Calculated properties

rev-vdW-DF2//r2SCAN+rVV10 run on Si(100) (2×1) surface with two H per dimer, one on each dimer atom, reaction Si-H* + SiMe3(NEt2) → Si-SiMe3* + HNEt2 (ligand exchange on a hydrogen-ended surface), 1.18 nm² slab cell (remark: not checked against measurements) finished: reactant adsorption energy (negative if bound) = -0.56 eV, energy of reaction between isolated reactants and isolated products = -0.01 eV, E_rxn with the gaseous product still adsorbed, relative to the separated reactants = -0.33 eV, desorption energy of the gaseous product = 0.33 eV
RPBE//r2SCAN+rVV10 run on α-cristobalite SiO2(101) with 4.9 single silanols per nm², reaction O-H* + HfCp2Cl2 → O-Hf(C5H5)2Cl* + HCl (first ligand exchange), 1.63 nm² cell (remark: not checked against measurements) finished: reactant adsorption energy (negative if bound) = 0.11 eV, energy of reaction between isolated reactants and isolated products = 0.70 eV, ΔE_rxn from the separated reactants to the separated products, at the most favourable site found = 0.41 eV, E_rxn with the gaseous product still adsorbed, relative to the separated reactants = 0.57 eV, desorption energy of the gaseous product = 0.13 eV